Computed values

## Si(100)-(2×1):H,NH<sub>2</sub> (one of each per dimer, NH<sub>2</sub> at the same end of every dimer in a row), band of the C-C stretch of CH3 bonded to C (mixed with the N-C stretch of CH2 bonded to C and N; the lower in wavenumber of 2 such; 2 modes per cell) at the reacting site after the step N-H* + Hf(NEtMe)4 → N-Hf(NEtMe)3* + HNEtMe, supercell cross-section 1.2 nm²
rev-vdW-DF2 results
remark: the product may have lower forms
harmonic wavenumber (intensity-weighted mean): 862 cm-1

## Ti-substituted Pbca HfO<sub>2</sub> (antipolar orthorhombic), Ti/(all cations) = 6.25%, on a (111) polar-phase template at -2% epitaxial strain, in its own energetically favored orientation, one Hf<sub>30</sub>Ti<sub>2</sub>O<sub>64</sub> quasirandom configuration
r²SCAN+rVV10 results
remark: not checked against measurements
energy relative to the polar Pca21 film: -27.1 meV per formula unit

## HF-induced splitting of Si(OH)<sub>2</sub>F-GeH<sub>3</sub> (SiGe model cluster) at its Si–Ge bond under aqueous conditions, extra explicit waters: 3, etchant: 1 M, mechanism: associative
r²SCAN-D4/SMD//B3LYP-D4 results
remark: this method missed its lab check
Gibbs energy of the reactant complex relative to the separated reactants (25 °C): 10.6 kJ/mol
Gibbs energy of the first transition state relative to the separated reactants (Si-F forms and 2 H transfers, 25 °C): 31.2 kJ/mol
Gibbs energy of the first intermediate relative to the separated reactants (adduct, 25 °C): 18.4 kJ/mol
Gibbs energy of the second transition state relative to the separated reactants (Si-Ge breaks, 25 °C): 56.2 kJ/mol
Gibbs energy of the second intermediate relative to the separated reactants (with the bond broken and a new group on the center, 25 °C): 31.4 kJ/mol
Gibbs energy of the product complex relative to the separated reactants (25 °C): -96.5 kJ/mol

## alpha-Al<sub>2</sub>O<sub>3</sub> in R-3c, No. 167, carbon on the oxygen site complexed with an oxygen vacancy, charge -1, C1 symmetry, local vibrational mode: the 2nd highest of 2
r²SCAN results
remark: its lab check passed, but had no case like this; may lie within the host's longitudinal optical band
isotope shift of the harmonic wavenumber (¹³C in place of ¹²C at the defect's C): -23.2 cm-1

## Ge(111), with one H on each top Ge atom, etch step (*Ge)GeH3 + H(g) → *Ge• + GeH4(g) (H• breaking the last Ge-Ge back bond), 1.25 nm² cell
HSE06-D3(BJ)//r²SCAN+rVV10 with a CCSD(T) cluster correction results
remark: this method missed its lab check on barriers; no saddle was found; semilocal DFT tends to lower or remove radicals' barriers
overall barrier (largest rise from any state to a later one, desorption included): 0.23 eV

## HfSiO4 in I41/amd, B on Si's site next to a vacancy of O, charge 0, spin 1/2, about Cs symmetry, nucleus: Hf with 7 O at 2.10 to 2.26 Å, with the most spin
DD-PBE0 on HSE06 geometries results
net spin on the atom (in its Voronoi cell): 0.330 electrons

## bare Cu(100), C atom (bonded to 2 H and C, and to Cu of the surface; one of 2 alike) of intact adsorbed C2H4, coverage 0.99 per nm²
r²SCAN ΔSCF on r²SCAN+rVV10 geometries results
remark: not checked against measurements
core-level C 1s binding-energy shift (relative to C bonded to 2 H and C in gaseous C2H4, after adding the adsorbate-free surface's work function): -2.17 eV
initial-state part of the C 1s shift (relative to C bonded to 2 H and C in gaseous C2H4, after adding the adsorbate-free surface's work function): 1.55 eV
final-state (screening) part of the C 1s shift (relative to C bonded to 2 H and C in gaseous C2H4, after adding the adsorbate-free surface's work function): -3.72 eV

## bare tetragonal SrTiO3(001), TiO2-ended, ordered monolayer of the alcohol C10H5F17O (R-OH → RO* + H*, R = 1H,1H,2H,2H-perfluorodecyl, H* on a surface anion), 2.2 molecules per nm², 2 per cell
optB88-vdW on rev-vdW-DF2 geometries results
remark: not checked against measurements
reaction energy per molecule (from the uncoated surface and the gas, negative if favourable): -2.59 eV

## Si vacancy near the interface of nitrided SiO<sub>2</sub> on the polar faces of 4H-SiC, 3.8 Å into the 4H-SiC from interface 2, the C face, (000-1), of 4H-SiC against nitrided SiO2, at a site bonded to 4 C
HSE results
remark: one site in one model; this method missed its lab check
isotropic C-13 hyperfine coupling of the atom with the most spin (charge state -1): 45.7 MHz

## a-Ga-Zn-O (cation ratio Ga:Zn = 2:1), O atom (neighbours Ga at 1.82 Å (which has 4 O), Ga at 1.97 Å (5 O), Ga at 2.11 Å (5 O), Ga at 2.24 Å (5 O)), quenched sample no. 5, free of defects, convolved with a 1 eV broadening function, energies calibrated on the observed peak of ZnO
r²SCAN with half a core hole results
remark: such values missed their lab check; a learned potential made the glass
onset of the O K-edge absorption (where the cross-section reaches 0.25 Mb): 532.37 eV
centroid of the O K-edge absorption (over 528 to 548 eV): 539.38 eV
peak energy of the O K-edge absorption (1st of 2 peaks): 535.3 eV
peak energy of the O K-edge absorption (2nd of 2 peaks): 540.0 eV

## α-cristobalite SiO2(101) with 4.9 Cl per nm², etch step (*O)SiCl3 + Cl2(g) → *OCl + SiCl4(g) (Cl2 breaking the last Si-O back bond; once the site has reacted with 2 HCl), 1.63 nm² cell
HSE06-D3(BJ)//r²SCAN+rVV10 with a CCSD(T) cluster correction results
remark: r2SCAN+rVV10 missed its lab check on barriers; a lower path may exist
activation barrier (from the adsorbed state): 3.35 eV
transition-state energy (relative to the separated reactants): 3.08 eV
reverse barrier (from the adsorbed products): 1.87 eV
overall barrier (largest rise from any state to a later one, desorption included): 3.35 eV

## C_O with added H near the a-HfO<sub>2</sub>/a-In<sub>3</sub>GaZn<sub>2</sub>O<sub>8</sub> interface, d<sub>int</sub> = 2.5 Å (in a-In<sub>3</sub>GaZn<sub>2</sub>O<sub>8</sub>, from interface #1)
HISS results
remark: one site in one model; includes a wider rearrangement of the stack; its depth differs with its charge; the passivant doesn't stay bonded at the defect; not checked against measurements
binding energy (positive if bound) relative to a free H atom (charge +4 before and after): 2.11 eV
binding energy (positive if bound) relative to a free H atom (charge +3 before and after): 3.53 eV
binding energy (positive if bound) relative to a free H atom (Fermi level at the VBM of amorphous In3GaZn2O8): 4.25 eV
binding energy (positive if bound) relative to a free H atom (Fermi level at mid-gap of amorphous In3GaZn2O8): 2.66 eV
binding energy (positive if bound) relative to a free H atom (Fermi level at the CBM of amorphous In3GaZn2O8): 2.73 eV

## silicon-rich hydrogenated amorphous silicon nitride (SiN:H) with 13% H (modelled as Si52N56H16), reaction Si-H + HBr → Si-Br + H2 of one molecule with one Si-H bond, at one 1.48 Å bond picked as typical, with the attacked Si bonded to 1 H, 2 N and 1 Si, and the leaving H to 1 Si
PBE0-D3(BJ) on r²SCAN+rVV10 geometries results
remark: the glass is a bond-switching model; the molecule is no longer intact at the start
theoretical gap of the cell at Γ (with the molecule beside it, before it reacts): 4.14 eV

## hydrogenated amorphous silicon carbonitride (SiCN:H) with 21% H (modelled as Si46N32C26H28), reaction Si-N + HCl → Si-Cl + H-N of one molecule with one Si-N bond, at one 1.71 Å bond picked for a low transition state and as typical, with the attacked Si bonded to 1 H and 3 N, and the leaving N to 1 H and 2 Si at angles of 92° and 131° to the bond
r²SCAN+rVV10 results
remark: the glass is a bond-switching model; this glass's gap and easiest reactions may be those of defects
zero-point correction to the energy of the molecule beside the bond before it reacts (relative to the free gas and the empty glass): 0.05 eV

## Ge<sub>4</sub>SeS<sub>3</sub> in P-1, No. 2, palladium on the germanium site, ordered alloy, host site 2i (neighbors: 2 × S, 1 × Se, ⟨d⟩ = 2.48 Å)
G0W0 from r²SCAN + r²SCAN+rVV10 relaxation energies results
remark: less sure for a partly filled d or f shell; a charge may not be stable; not converged with the cell's size; not checked against measurements
transition level above valence band (0/-1): 0.67 eV
transition level above valence band (-1/-2): 0.90 eV

## 4H-SiC, carbon self-interstitial complexed with hydrogen at an interstitial site, net magnetization 1 μB (q = 0), 0 μB (q = -1), metastable geometry for q = -1
DD-r²SCAN results
remark: such values missed their lab check
relaxation energy (charge 0, from the geometry of charge -1): 0.36 eV
Huang Rhys factor (charge 0, from the geometry of charge -1): 4.2
effective phonon energy (charge 0, along the 0/-1 configuration coordinate): 79 meV
relaxation energy (charge -1, from the geometry of charge 0): 0.34 eV
Huang Rhys factor (charge -1, from the geometry of charge 0): 3.9
effective phonon energy (charge -1, along the 0/-1 configuration coordinate): 78 meV

## amorphous phase of InGaZnO<sub>4</sub> (3 K/ps quench), O atom (bonded to 2 In and 1 Zn; to 2 In, 1 Ga and 1 Zn without the defect; 2.95 Å from the defect) at an O vacancy with one H 2.1 Å away (charge -1; as H on metal; the missing O was bonded to 2 In, 1 Ga and 1 Zn; the metals nearest to the vacant site are In at 1.3 Å, In at 2.1 Å, Ga at 2.3 Å, Zn at 2.7 Å and Ga at 3.4 Å)
r²SCAN results
remark: such values missed their lab check; a learned potential made the glass; metals trap two of the electrons, and in HSE06 such forms are almost never as stable as charge +1
quadrupole coupling C_Q of ¹⁷O: -2.90 MHz
field-gradient asymmetry η: 0.67

## an interstitial O2 molecule in amorphous In-Ga-Zn oxide (In:Ga:Zn = 1:3:2), at a site beside a void where it rests at charge 0 as a triplet O2 molecule, with O bonded to no metal, and O bonded to no metal
HISS results
remark: a learned potential made the glass; not checked against measurements, and a related check on crystals missed; one site in one model
effective correlation energy U: 0.15 eV

## RuO<sub>2</sub> in P4<sub>2</sub>/mnm, No. 136, interstitial boron (B<sub>i</sub>) diffusion, fastest direction: [001]
PBEsol + harmonic transition-state theory on rescaled r²SCAN geometries and vibrations results
remark: not checked against measurements; run without spin, though r2SCAN would give the crystal moments
log10 of the diffusivity in m²/s (100 °C): -23.9
log10 of the diffusivity in m²/s (400 °C): -15.9
log10 of the diffusivity in m²/s (800 °C): -12.2
activation energy of diffusion (Arrhenius slope at 400 °C): 1.32 eV
log10 of the diffusion prefactor D0 in m²/s (400 °C): -6.0

## niobium impurity at the CSL Σ3 (112)[1-10] symmetric tilt boundary in face-centred cubic iridium, one impurity atom per 0.72 nm²
GGA-PBEsol results
remark: only its sign in r2SCAN was checked against measurements
Rice-Wang change in the work of separation per solute atom (negative if embrittling) (solute at its most stable site on either fracture surface): -0.34 eV

## rutile (TiO<sub>2</sub>), cobalt on the titanium site, charge 0, spin 1/2, about C1 symmetry, nucleus: O with 2 Ti at 1.87 to 2.07 Å and 1 Co at 1.89 Å, 1.89 Å from the atom with the most spin
HSE results
remark: a lower, rearranged state exists
principal ¹⁷O hyperfine value (smallest in size): -2.78 MHz
principal ¹⁷O hyperfine value (middle in size): 13.4 MHz
principal ¹⁷O hyperfine value (largest in size): -13.9 MHz
core-polarization part of the isotropic ¹⁷O hyperfine coupling: -2.72 MHz

## a-In-Ga-O (cation ratio In:Ga = 3:1), H atom (of a hydroxyl; nearest O at 0.981 and 1.97 Å; its O has In at 2.29 Å (which has 6 O), In at 2.40 Å (6 O), In at 2.44 Å (6 O)) at interstitial H (charge +1; as a hydroxyl; nearest metals In at 2.5 Å, In at 2.7 Å, In at 2.9 Å, In at 3.2 Å and In at 3.3 Å)
HSE06 on r²SCAN geometries results
remark: such values missed their lab check, which had only other elements; a learned potential made the glass
quadrupole coupling C_Q of ²H: 0.252 MHz
field-gradient asymmetry η: 0.07

## antipolar orthorhombic (Pbca) Hf0.25Zr0.75O2 with Sc on 12.5% of the cation sites and compensating vacancies on 3.12% of the O sites, stress-free, one quasi-random Zr21Hf7Sc4O62 cell
HSE06 on r²SCAN+rVV10 geometries results
remark: not checked against measurements
theoretical band gap (counting any defect levels): 5.24 eV

## CoH(PF<sub>3</sub>)<sub>4</sub>* dissociation into CoH(PF<sub>3</sub>)<sub>3</sub>* and PF<sub>3</sub>* on Co(0001)
harmonic transition-state theory on r²SCAN+rVV10//rev-vdW-DF2 results
remark: the same calculation in rev-vdW-DF2 missed its lab check on barriers; it probably has a faster way to split; the saddle is mainly another motion than the bond's breaking
log10 of the forward rate constant in s⁻¹ (200 °C): 7.1
log10 of the forward rate constant in s⁻¹ (300 °C): 7.9
log10 of the forward rate constant in s⁻¹ (400 °C): 8.6
log10 of the backward rate constant in s⁻¹ (300 °C, per site at unit coverages): -12.9
log10 of the reaction probability per collision from the gas (300 °C): -3.4

## Si<sub>0.5</sub>Ge<sub>0.5</sub>(100)-(2×1):Cl with one Cl per dimer atom, Ga atom (in C4H10Ga; bonded to 2 C, and to 2 Cl of the surface) of reacted GaEt3 (split into C4H10ClGa (with Cl from the slab, on Cl) and C2H5 (on Ge)), surface coverage 0.82 nm⁻²
PBEsol ΔSCF on r²SCAN+rVV10 geometries results
remark: not checked against measurements; one random arrangement of the alloy; other products may be lower
core-level Ga 2p3/2 binding-energy shift (relative to Ga bonded to 3 C in gaseous GaEt3): -0.06 eV

## cristobalite-like GeSe2 in I-42d, La on Ge's site
DD-RSH-CAM results
remark: less sure for a partly filled d or f shell; this method missed its lab check
transition level above valence band (+1/-1): 1.18 eV
transition level below conduction band (+1/-1): 1.67 eV

## O-Al2 dangling bond near the amorphous-Al<sub>2</sub>O<sub>3</sub>/monolayer-WSe<sub>2</sub> heterointerface, 1.3 Å into the amorphous Al2O3 from interface 1, total charge 0, reaction: O-H + H′2 → O-H′ + HH′
r²SCAN+rVV10 + transition-state theory with a kT/h prefactor results
remark: one path at one site in one model; not checked against measurements
log10 of the zero-point-corrected forward rate per second (at 125 °C): 4.3
log10 of the zero-point-corrected forward rate per second (at 400 °C): 8.1
log10 of the zero-point-corrected reverse rate per second (at 125 °C): 4.3
log10 of the zero-point-corrected reverse rate per second (at 400 °C): 8.1

## Al<sub>2</sub>O<sub>3</sub> on (0001) GaN, Ga vacancy (charge -3; 6.1 Å into the GaN from the interface at the Ga face (0001) of GaN; nearest its centre are N at 2.1 Å, N at 2.1 Å and N at 2.1 Å) in a stack
PBEsol on HSE06 geometries results
remark: atoms' shifts narrowly missed their lab check; one small model of the interface; the glass has partly ordered
initial-state N 1s binding-energy shift caused by the defect (one atom 3.2 Å from the defect's centre): -1.00 eV

## zero-bias junction of FE Hf<sub>0.5</sub>Zr<sub>0.5</sub>O<sub>2</sub>(001) (Pca2_1) with Ta-terminated TaN(111) on both sides, 8 cation planes thick, ordered alloy, rock-salt TaN strained to fit the film, abrupt single-domain model, polarization counted from cubic fluorite, with 1 O added for each outermost cation at its top interface, at the bottom electrode
LDA on r²SCAN+rVV10 geometries results
remark: the same calculation in r2SCAN+rVV10 missed its lab check; an electrode reconstructed; includes any change in the interface's bonding
change in the electron barrier on polarization switching (pointing away from the electrode minus toward it): -0.72 eV

## zinc-blende GaP in F-43m, No. 216, sulfur on the phosphorus site complexed with a gallium vacancy, charge -1, spin 1/2, about Cs symmetry, nucleus: P with 4 Ga at 2.36 to 2.38 Å, 3.97 Å from the atom with the most spin, mean of 2 alike
r²SCAN on HSE06 geometries results
net spin on the atom (in its Voronoi cell): 0.022 electrons

## aqueous-phase [Ti(C<sub>6</sub>H<sub>4</sub>O<sub>2</sub>)<sub>2</sub>(OH)(H<sub>2</sub>O)]−, distorted octahedral, singlet, ligand bound by 4 phenolic O; ligand, in any protonation state: catecholate
B3LYP-D4/C-PCM with no outer waters results
shortest bond length from Ti to the ligand's phenolic O: 1.933 Å
longest bond length from Ti to the ligand's phenolic O: 1.990 Å
bond length from Ti to hydroxide: 1.871 Å
bond length from Ti to water: 2.175 Å

## reaction Cu(dmap)2* → Cu(CH<sub>3</sub>N(CH<sub>3</sub>)CH<sub>2</sub>C(CH<sub>3</sub>)O)(dmap)* + H* on Al-terminated θ-CuAl<sub>2</sub>(001) precovered with 2.7 CH<sub>3</sub>CH(CH<sub>2</sub>)CH<sub>3</sub> per nm², 1.83 nm² cell, dmap: 1-dimethylamino-2-propoxide
harmonic transition-state theory on rev-vdW-DF2 results
remark: this method missed its lab check on clean surfaces' barriers; the surface itself rearranges; the search may have missed a lower arrangement of the layer; any barrier to entering the layer is left out; may be too fast, as any rise to the separated fragments isn't counted
log10 of the reaction probability per collision from the gas (300 °C, if the layer doesn't block it): 0.0